formula & symmetry & functional & remark & energy relative to the I4/mmm structure [meV/atom] \\
\hline
orthorhombic tantalum pentoxide & No. 59 & PBEsol & doubtful: it includes the strain energy of another functional's geometry & -148.9 \\